Calculations on Ag on Si's site in 3C-SiC (F-43m) (neutral, 3 unpaired electrons, 1e20 defects/cm³) with r²SCAN + T-matrix and Boltzmann transport (remark: this method missed its lab check; leaves out scattering by the defect's spin or reorientation; may not be converged in the phonon mesh) yield a κ_lat at room temperature with the defects modeled as pure mass disorder of 219 W m-1 K-1 and a lattice thermal conductivity κL at room temperature including only the force-constant perturbation of the defect of 287 W m-1 K-1.